Computed values

crystal & space group & functional & negative of the reaction energy for F2 uptake [eV per molecule] & gravimetric F2 uptake in the first step [%] \\
\hline
Mn5PdPt4 & P4/m & r²SCAN & 7.79 & 1.6 \\